Simulation summary

Sr- and Ta-codoped o-ZrO₂ (Pca2₁), Sr at 6.25% and Ta at 12.5% of the cation sublattice (0 GPa, one Zr₂₆Ta₄Sr₂O₆₄ quasirandom supercell, spatially uniform +P to −P switching, tetragonal pathway) was studied in r²SCAN+rVV10 (remark: the tetragonal structure is distorted), where its V_TS per cation equals 34.28 Å³ and its calculated bandgap (at the transition state) equals 4.08 eV. Within r²SCAN+rVV10, antipolar o-Hf₀.₅Zr₀.₅O₂ (Pbca) doped with 6.25 cat.% Al and with Cl on 3.12% of the anion sites (fully relaxed, single Hf₁₅Zr₁₅Al₂O₆₂Cl₂ SQS) is found to have a volume per cation site of 33.49 Å³. gallium- and lutetium-codoped wurtzite AlN, with 16.7% and 16.7% of cation sites occupied, respectively (unstressed, one Al₃₂Ga₈Lu₈N₄₈ SQS, uniform polarity inversion across the flat-layer hexagonal state) was studied in r²SCAN+rVV10, where its V_TS per cation equals 21.77 Å³, its ratio of lattice constants c/a at the transition state equals 1.288 and its calculated bandgap (at the transition state) equals 2.62 eV. Within r²SCAN+rVV10, Pca2₁ HfO₂ with 6.25% Sc on cation sites, compensated by vacancies on 1.56% of O sites ((111)-oriented film at -1% epitaxial strain, biaxial, one Hf₃₀Sc₂O₆₃ special quasirandom structure, uniform switching in which polar layers become spacers and vice versa) is found to have a V_TS per cation of 32.82 Å³ and a calculated bandgap (at the transition state) of 4.48 eV. tetragonal P42/nmc ZrO₂ with V substituting 6.25% of the cation sites and N substituting 3.12% of the anion sites (fully relaxed, single Zr₃₀V₂O₆₂N₂ SQS) was studied in r²SCAN+rVV10, where its volume per cation site equals 33.59 Å³. Al- and Nb-codoped o-HfO₂ (Pca2₁), Al at 6.25% and Nb at 6.25% of the cation sublattice ((001) epitaxial film, biaxial strain of -2%, alloy modelled by one Hf₂₈Al₂Nb₂O₆₄ SQS, spatially uniform switching via a tetragonal structure) was studied in r²SCAN+rVV10 (remark: the tetragonal structure is distorted), where its V_TS per cation equals 31.92 Å³ and its calculated bandgap (at the transition state) equals 3.60 eV. planar-constrained hexagonal h-AlN with 25% of the cations replaced by Ca and 25% by Sn (fully relaxed, single Al₂₄Ca₁₂Sn₁₂N₄₈ SQS) was studied in r²SCAN+rVV10, where its volume per cation site equals 24.92 Å³ and its c/a axial ratio equals 1.269. Within r²SCAN+rVV10, Pca2₁ Hf₀.₅Zr₀.₅O₂ with 6.25% Sr on cation sites, compensated by vacancies on 3.12% of O sites ((001)-oriented film at 0% epitaxial strain, biaxial, one Hf₁₅Zr₁₅Sr₂O₆₂ special quasirandom structure, uniform switching in which polar layers become spacers and vice versa) is found to have a V_TS per cation of 34.10 Å³ and a calculated bandgap (at the transition state) of 4.25 eV. vacancy-compensated Mg-substituted B1-GaN (dopant cation fraction 18.8%, 6.25% of N sites empty) (fully relaxed, single Ga₃₉Mg₉N₄₅ SQS) was studied in r²SCAN+rVV10, where its volume per cation site equals 19.27 Å³. Within r²SCAN+rVV10, antipolar orthorhombic (Pbca) Hf0.5Zr0.5O2 with Sr on 3.12% of the cation sites and compensating vacancies on 1.56% of the O sites (clamped to the polar phase's (111) plane at -1% biaxial strain, in its own lowest orientation, one quasi-random Zr16Hf15SrO63 cell) is found to have a volume per cation site of 33.30 Å³ and a mean in-plane stress (tensile positive) of -2.7 GPa. ZrO₂:Sn (Pca2₁, Sn on 6.25% of cation sites) ((001) epitaxial film, biaxial strain of -2%, alloy modelled by one Zr₃₀Sn₂O₆₄ SQS, spatially uniform switching via a tetragonal structure) was studied in r²SCAN+rVV10, where its V_TS per cation equals 33.03 Å³ and its calculated bandgap (at the transition state) equals 4.42 eV. wurtzite AlN with Mg on 8.33% of the cation sites and Si on 8.33% of the cation sites ((0001) film at +1% biaxial strain, one quasi-random Al40Mg4Si4N48 cell, lowest unconstrained path found for polarization reversal in 48 formula units) was studied in r²SCAN+rVV10, where its V_TS per cation equals 21.44 Å³, its ratio of lattice constants c/a at the transition state equals 1.599 and its calculated bandgap (at the transition state) equals 3.70 eV. magnesium- and tin-codoped wurtzite AlN, with 8.33% and 8.33% of cation sites occupied, respectively (unstressed, one Al₄₀Mg₄Sn₄N₄₈ SQS, uniform polarity inversion across the flat-layer hexagonal state) was studied in r²SCAN+rVV10, where its V_TS per cation equals 20.49 Å³, its ratio of lattice constants c/a at the transition state equals 1.271 and its calculated bandgap (at the transition state) equals 2.58 eV. Within r²SCAN+rVV10, vacancy-compensated, anion-doped Pca2₁ ZrO₂ with N on 3.12% of anion sites and 1.56% of O sites empty ((001) film, -2% biaxial, Zr₃₂O₆₁N₂ cell, coherent reversal (tetragonal pathway)) is found to have a V_TS per cation of 33.08 Å³ and a calculated bandgap (at the transition state) of 3.80 eV. Within r²SCAN+rVV10, polar orthorhombic (Pca21) ZrO2 with Ba on 3.12% of the cation sites and Nb on 6.25% of the cation sites (stress-free, one quasi-random Zr29Nb2BaO64 cell, uniform polarization reversal with oxygen crossing the cation planes, through Pbcm) is found to have a V_TS per cation of 33.57 Å³ and a calculated bandgap (at the transition state) of 3.51 eV. Within r²SCAN+rVV10, wurtzite Al₀.₇₅Sc₀.₂₅N in which Ca replaces 2.08% of the cations and O replaces 2.08% of the anions (unstressed, one Al₃₅Sc₁₂CaN₄₇O SQS, uniform polarity inversion across the flat-layer hexagonal state) is found to have a V_TS per cation of 21.62 Å³, a ratio of lattice constants c/a at the transition state of 1.292 and a calculated bandgap (at the transition state) of 2.27 eV.